With rev-vdW-DF2, we obtain for the fragmentation of surface-bound Ru(PF$_{3}$)$_{5}$ into surface-bound Ru(PF$_{3}$)$_{4}$ and PF$_{3}$ on the (0001) face of ruthenium initially covered by 1.9 PF$_{3}$/nm² (1.59 nm² cell) (remark: this method missed its lab check on clean surfaces' barriers; the saddle is mainly another motion than the bond's breaking; further bonds break past the saddle) an intrinsic activation energy of the surface step, from the adsorbed reactant of 0.37 eV.